{"formula": "Ru at the Σ11 [1-10] symmetric tilt grain boundary with (113) boundary plane in fcc Cu", "case": "1.18 solutes per nm² of boundary", "xc": "DFT-PBEsol", "remark": "the same calculation in r2SCAN missed its lab check; the solute's site lies off the boundary plane", "E_seg at the most stable site (reference: most stable site in bulk Cu, negative = bound) [eV]": -0.01}